DFT results

1. the Σ55 (756)[11-2] symmetric tilt grain boundary in bcc Mo: RPBE (remark: not checked against measurements) work of separation 3.82 J/m²
2. (201) boundary between rutile TiO2 grains tilted symmetrically about [010]: r2SCAN meta-GGA (remark: not checked against measurements; may depend on the cell's size) work of separation 1.21 J/m²
3. Σ5 (310)[001] symmetric tilt grain boundary in diamond-cubic C: r2SCAN meta-GGA (remark: not checked against measurements) work of separation 8.68 J/m²
4. CsCl-type NiAl(110) / 3.4 F atoms nm⁻² / CsCl-type NiAl(110), bottom layer named first, in-plane close-packed directions parallel: r2SCAN meta-GGA (remark: this method missed its lab check; an idealized interface; the parted faces rebuild) work of separation (at the weakest cut) 2.98 J/m²
5. metal-to-metal interface of fcc Cu(001) with an interfacial C dose of 7 × 10¹⁴ at/cm², bottom layer named first, in-plane close-packed directions parallel: RPBE (remark: the same calculation in r2SCAN missed its lab check; an idealized interface) work of separation (at the weakest cut) 1.59 J/m²
6. the (210) twin boundary in monoclinic ZrO2: DFT (PBEsol) (remark: not checked against measurements; the cut leaves faces that lie above the crystal's plain ones) work of separation 1.91 J/m²
7. the Σ25 (430)[001] symmetric tilt grain boundary in diamond-cubic Si: HSE06 hybrid DFT (remark: not checked against measurements; may depend on the cell's size) work of separation 2.70 J/m²
8. (110)/(114)[1-10] asymmetric tilt CSL boundary (Σ = 3) in B1-phase TiC: DFT (PBEsol) (remark: not checked against measurements; may depend on the cell's size) work of separation 5.09 J/m²
9. Σ55 (756)[11-2] symmetric tilt grain boundary in fcc Ir: r2SCAN meta-GGA (remark: not checked against measurements) work of separation 4.01 J/m²
10. the (10-11) twin boundary in WC-type TaN: DFT (PBEsol) (remark: not checked against measurements) work of separation 5.09 J/m²
11. CsCl-type RuAl(110) / 3.2 Cl atoms nm⁻² / CsCl-type RuAl(110), bottom layer named first, in-plane close-packed directions parallel: DFT (PBEsol) (remark: the same calculation in r2SCAN missed its lab check; an idealized interface) work of separation (at the weakest cut) 3.26 J/m²
12. the Si-terminated fluorite CoSi2(111) / 8.2 Cl atoms per nm² / Si-terminated fluorite CoSi2(111) junction, listed from the bottom up, close-packed rows parallel, the two leads aligned: RPBE (remark: the same calculation in r2SCAN missed its lab check; an idealized interface; a small or negative work is unsure; a lower structure may exist) work of separation (at the weakest cut) -0.06 J/m²
13. Σ3 [1-10] (441)_1/(225)_2 asymmetric tilt boundary in a bcc W bicrystal: RPBE (remark: not checked against measurements) work of separation 4.66 J/m²
14. (21-32) twin boundary in titanium with the hexagonal close-packed structure: DFT (PBEsol) (remark: not checked against measurements; may depend on the cell's size) work of separation 3.80 J/m²
15. m-HfO2 (-121) twin boundary: HSE06 hybrid DFT (remark: not checked against measurements) work of separation 1.69 J/m²
16. Σ5 (210)[001] symmetric tilt grain boundary in bcc Nb: r2SCAN meta-GGA (remark: not checked against measurements) work of separation 3.57 J/m²
17. the Σ5 (310)[001] symmetric tilt grain boundary in θ-CuAl2: DFT (PBEsol) (remark: not checked against measurements) work of separation 2.67 J/m²
18. hcp Hf (10-11)[1-210] symmetric tilt grain boundary: r2SCAN meta-GGA (remark: not checked against measurements) work of separation 3.73 J/m²
19. the Σ5 (310)[001] symmetric tilt grain boundary in bcc Ta: RPBE (remark: not checked against measurements; may depend on the cell's size) work of separation 3.64 J/m²
20. Σ19 (331)[1-10] symmetric tilt grain boundary in diamond-cubic Ge: HSE06 hybrid DFT (remark: not checked against measurements; may not be converged) work of separation 2.24 J/m²
21. bcc Mo(110) / 45.5 O atoms per nm² / hcp Ru(0001) junction, stack given from the bottom upwards, 14:15 matched surface cells, coherency strain up to 1.4%, azimuthal misorientation 11° between successive crystals' close-packed rows: RPBE (remark: the same calculation in r2SCAN missed its lab check; an idealized interface; the parted faces rebuild; a lower structure may exist) work of separation (at the weakest cut) 0.16 J/m²
22. Σ35 (513)[11-2] symmetric tilt grain boundary in rock-salt HfN: RPBE (remark: not checked against measurements) work of separation 2.25 J/m²
23. the fcc Rh(111) / 3.6 O atoms per nm² / fcc Rh(111) junction, listed from the bottom up, close-packed rows parallel, the two leads aligned: r2SCAN meta-GGA (remark: this method missed its lab check; an idealized interface; it has moments that may be an artifact) work of separation (at the weakest cut) 3.31 J/m²
24. the Rh2Si-terminated MnP-type RhSi(101) / 7.7 O atoms per nm² / Rh2Si-terminated MnP-type RhSi(101) junction, listed from the bottom up, close-packed rows parallel, the two leads twinned: DFT (PBEsol) (remark: the same calculation in r2SCAN missed its lab check; an idealized interface; the parted faces rebuild; a lower structure may exist) work of separation (at the weakest cut) 2.30 J/m²